compound; space group; system; method; high-frequency dielectric constant used as input to AMSET
Cu2ZnSiTe4; I-4; -; perturbation theory (r2SCAN); 11.0
TaI₂Br₂; Immm; -; perturbation theory (r2SCAN); 5.6
Cd₂CaSe₃; Imm2; -; perturbation theory (r2SCAN); 5.2
Mo₂Te₃Se; P3m1; -; perturbation theory (r2SCAN); 15.1
Mg2ZnBN3; P63/mmc; -; perturbation theory (r2SCAN); 4.4
AlSe; P6₃/mmc; -; perturbation theory (r2SCAN); 5.9
MgRb₂SiTe₄; I-42m; -; perturbation theory (r2SCAN); 5.2
ZrGeTe₄; Cmc2₁; temperature: 600, bands: hse06, carriers: electrons, doping: 19; perturbation theory (r2SCAN); 13.5
Cu2InAlSeS3; P1; -; perturbation theory (r2SCAN); 7.3
Zn2TeSe; P-4m2; -; perturbation theory (r2SCAN); 7.2
TiGeO₃; R-3; -; perturbation theory (r2SCAN); 5.6
Na₃TeF; Pm-3m; -; perturbation theory (r2SCAN); 3.7
schafarzikite-type ZnSb₂O₄; -; -; perturbation theory (r2SCAN); 4.5
BaLaCuTe3; Pnma; -; perturbation theory (r2SCAN); 7.6
MgZn2Se3; Cmc21; temperature: 600, bands: hse06, carriers: electrons, doping: 19; perturbation theory (r2SCAN); 5.5
GaSc₃O₆; R-3; -; perturbation theory (r2SCAN); 4.2
ZnMg₂Te₃; Cc; -; perturbation theory (r2SCAN); 5.8
Mg₂AsN₃; Cmc2₁; -; perturbation theory (r2SCAN); 4.4
Bi₂O₂Se; I4/mmm; -; perturbation theory (r2SCAN); 10.9
In₂BaSb₄; Pnma; -; perturbation theory (r2SCAN); 19.7
Bi2OS2; P4/nmm; -; perturbation theory (r2SCAN); 13.5
GaO; Imm2; -; perturbation theory (r2SCAN); 4.1
Sr3P4; Fdd2; -; perturbation theory (r2SCAN); 8.2
HgMgSe₂; Pmn2₁; temperature: 600, bands: hse06, carriers: electrons, doping: 19; perturbation theory (r2SCAN); 6.7